Task: estimate the DFT (r2SCAN) result for a bismuth/beryllium telluride (001) Schottky junction.
Answer: interface energy 0.604 J/m²

Task: estimate the DFT (r2SCAN) result for a tantalum/aluminum antimonide (110) Schottky junction.
Answer: interface energy 0.889 J/m²

Task: estimate the DFT (r2SCAN) result for a tungsten/indium arsenide (001) Schottky junction.
Answer: interface energy 1.74 J/m²

Task: estimate the DFT (r2SCAN) result for a V3Ge/SiGe(001) Schottky junction.
Answer: interface energy 0.984 J/m²

Task: estimate the DFT (r2SCAN) result for a dinickel germanide/silicon(001) Schottky junction.
Answer: interface energy 0.499 J/m²

Q: What does DFT (r2SCAN) give for a Rh2Ge/germanium(110) Schottky junction?
A: The interface energy is 0.304 J/m².

Task: estimate the DFT (r2SCAN) result for a zinc/zinc sulfide (001) Schottky junction.
Answer: interface energy 0.732 J/m²

Q: What does DFT (r2SCAN) give for a PdIn/beryllium telluride (110) Schottky junction?
A: The interface energy is 0.827 J/m².

Task: estimate the DFT (r2SCAN) result for a zirconium disilicide/InGaAs2(001) Schottky junction.
Answer: interface energy -0.0235 J/m²

Q: What does DFT (r2SCAN) give for a nickel disilicide/Ga2AsP(001) Schottky junction?
A: The interface energy is 0.388 J/m².

Task: estimate the DFT (r2SCAN) result for Y3Si5 on Si(111), with segregated Sc.
Answer: interface energy -0.371 J/m²

Q: What does DFT (r2SCAN) give for a strontium monosilicide/germanium(001) Schottky junction?
A: The interface energy is -0.266 J/m².

Task: estimate the DFT (r2SCAN) result for a platinum/cadmium telluride (110) Schottky junction.
Answer: interface energy 0.492 J/m²

Task: estimate the DFT (r2SCAN) result for a dinickel silicide/CdZnTe2(110) Schottky junction.
Answer: interface energy 1.41 J/m²

Q: What does DFT (r2SCAN) give for a lutetium/gallium arsenide (110) Schottky junction?
A: The interface energy is -2.81 J/m².

Q: What does DFT (r2SCAN) give for a cadmium/gallium arsenide (110) Schottky junction?
A: The interface energy is 0.647 J/m².

Q: What does DFT (r2SCAN) give for ScSi on InGaP2(001)?
A: The interface energy is -0.0679 J/m².

Q: What does DFT (r2SCAN) give for Sb on CdS(10-10)?
A: The interface energy is 0.732 J/m².

Task: estimate the DFT (r2SCAN) result for a gadolinium/zinc selenide (110) Schottky junction.
Answer: interface energy -2.55 J/m²

Q: What does DFT (r2SCAN) give for La on SiGe(001)?
A: The interface energy is -2.47 J/m².

Q: What does DFT (r2SCAN) give for a chromium/indium phosphide (001) Schottky junction?
A: The interface energy is 0.913 J/m².

Task: estimate the DFT (r2SCAN) result for a thallium/aluminum phosphide (001) Schottky junction.
Answer: interface energy 1.09 J/m²

Task: estimate the DFT (r2SCAN) result for Ru on Si(110).
Answer: interface energy -0.0716 J/m²

Q: What does DFT (r2SCAN) give for a hafnium disilicide/indium arsenide (001) Schottky junction?
A: The interface energy is 0.182 J/m².

Task: estimate the DFT (r2SCAN) result for a dimolybdenum carbide/gallium arsenide (001) Schottky junction.
Answer: interface energy 1.79 J/m²

Task: estimate the DFT (r2SCAN) result for an Er3Si5/gallium phosphide (001) Schottky junction.
Answer: interface energy -0.0406 J/m²

Task: estimate the DFT (r2SCAN) result for a diplatinum silicide/germanium(001) Schottky junction.
Answer: interface energy 0.573 J/m²

Q: What does DFT (r2SCAN) give for a hafnium nitride/silicon(001) Schottky junction?
A: The interface energy is 1.31 J/m².

Task: estimate the DFT (r2SCAN) result for an Er3Si5/germanium(110) Schottky junction.
Answer: interface energy 0.153 J/m²

Task: estimate the DFT (r2SCAN) result for an erbium/InAlP2(001) Schottky junction.
Answer: interface energy -2.62 J/m²

Task: estimate the DFT (r2SCAN) result for a lanthanum/InGaAs2(110) Schottky junction.
Answer: interface energy -3.36 J/m²

Task: estimate the DFT (r2SCAN) result for a tungsten disilicide/In2AsP(110) Schottky junction.
Answer: interface energy 1.98 J/m²